Calculated properties

Q: What does rev-vdW-DF2//r2SCAN+rVV10 give for the etch step *Al + *OH + HF(g) → *Al-F + H2O(g) (HF turning OH into H2O) on hydroxylated α-Al2O3(1-102), with 4.1 terminal OH and 4.1 bridging OH per nm² (1.22 nm² cell) (remark: not checked against measurements; a better way to the gas may need less)?
A: The desorption energy of the gaseous product is 1.65 eV.

Q: What does RPBE ΔSCF on r2SCAN+rVV10 geometries give for a surface Ta atom (bonded to 5 N and H; 0.7 Å below the adsorbate-free surface's top heavy atom) beside intact adsorbed Ta(NMe2)5 on clean, distorted cubic TaN(100) surface (adsorbate coverage of 0.65 per nm²) (remark: its lab check passed, but had no case like this; the thin slab distorts; the surface is metastable, as it has a lower form; partly dissociated, with a bond stretched by over 18%; the slab is probably too thin, so it may be 0.4 eV off)?
A: The core-level Ta 4f7/2 binding-energy shift (relative to the substrate's own line) is -0.13 eV.

Task: estimate the HSE06 hybrid DFT result for O-site C next to Hf-site Mg in ZrHfO₄ (Pc) (ordered alloy, lowest-energy configuration for each charge state) (remark: not checked against measurements).
Answer: change in formation energy at a hydrostatic volume change of -1.5% (charge +2, Fermi level at the valence band top) 84 meV, change in formation energy at a hydrostatic volume change of +1.5% (charge +2, Fermi level at the valence band top) -100 meV, change in formation energy at -2% biaxial strain in the (001) plane (charge +2, Fermi level at the valence band top) 105 meV, change in formation energy at +2% biaxial strain in the (001) plane (charge +2, Fermi level at the valence band top) -196 meV, change in formation energy at -1% strain under uniaxial stress along [100] (charge +2, Fermi level at the valence band top) 27 meV and change in formation energy at +1% strain under uniaxial stress along [100] (charge +2, Fermi level at the valence band top) -30 meV

Q: What does r2SCAN+rVV10//rev-vdW-DF2 give for SiH₂I₂* on Si-terminated C54-TiSi₂(111) precovered with 8.8 Si*/nm² (in-plane cell area 1.36 nm²) (remark: the same calculation in rev-vdW-DF2 missed its lab check on clean surfaces)?
A: The adsorption energy (negative if bound) is -0.54 eV.

Q: What does r2SCAN meta-GGA give for an O atom (bonded to 3 In and 1 Ga; 2.61 Å from the defect) at an O vacancy with one H 3.6 Å away (charge -1; as H on metal; the missing O was bonded to 3 In and 1 Ga; the metals nearest to the vacant site are Ga at 1.3 Å, In at 1.7 Å, In at 2.6 Å, In at 2.6 Å and In at 3.7 Å) in amorphous indium-gallium oxide (3:1 In:Ga) (remark: not checked against measurements; a learned potential made the glass; metals trap two of the electrons, and in HSE06 such forms are almost never as stable as charge +1; without the cell's charged background, about 0.2 eV higher per unit of positive charge; with the core hole its sign may differ)?
A: The initial-state O 1s binding-energy shift (relative to its element's mean in the defect-free film) is -0.11 eV and the initial-state O 1s binding-energy shift (relative to the same atom without the defect) is -0.20 eV.

Q: What does r2SCAN meta-GGA give for a Ni interstitial in orthorhombic ZnMgO₂ (Pmc2₁) (atomically ordered alloy) (remark: a lower state may be missing)?
A: The unpaired electrons (charge +2) is 2, the unpaired electrons (charge +1) is 1, the unpaired electrons (charge 0) is 0.0, the local moment on the Ni atom (charge +2, in its PAW sphere) is 1.59 μB and the local moment on the Ni atom (charge +1, in its PAW sphere) is 0.89 μB.

Q: What does r2SCAN meta-GGA give for a free-standing 1.58 nm diameter [100] nanowire of tetragonal TiAl₃ (I4/mmm) (D0_22, 48-atom repeat unit (Al₃₆Ti₁₂), T = 300 K, axial transport) (remark: not checked against measurements; magnetic here, unlike the bulk, perhaps spuriously; functionals differ widely on its moments)?
A: The ballistic conductance (Fermi level shifted by -0.2 eV) is 8.35 G₀, the ballistic conductance (Fermi level shifted by -0.1 eV) is 8.85 G₀, the ballistic conductance (Fermi level shifted by +0.1 eV) is 9.47 G₀ and the ballistic conductance (Fermi level shifted by +0.2 eV) is 8.92 G₀.

Task: estimate the r2SCAN on HSE06 geometries result for Zr-site vanadium in baddeleyite (ZrO₂) (charge 0, spin 1/2, about C1 symmetry, nucleus: O with 3 Zr at 2.14 to 2.34 Å and 1 V at 2.23 Å, 2.23 Å from the atom with the most spin) (remark: in a test radical the isotropic part was over 25% off the all-electron value).
Answer: isotropic ¹⁷O hyperfine coupling a 0.56 MHz and axial ¹⁷O hyperfine coupling b (A∥ = a + 2b) -1.90 MHz